Q: What does HSEsol give for rhombohedral ZnHgSe2 (R3m)?
A: The computed electronic band gap is 0.76 eV.

Task: estimate the revPBE result for monoclinic V2TiZrN4 (P2/m) (+2.4% equibiaxial strain in (001)) (remark: doubtful).
Answer: computed electronic band gap 0.00 eV

Q: What does PBE0@PBE give for orthorhombic Hf3ZrO8 (Cmmm)?
A: The computed electronic band gap is 6.41 eV.

Q: What does GW (G₀W₀@PBE) give for SnGeSe2 (Pmn21)?
A: The computed electronic band gap is 0.70 eV.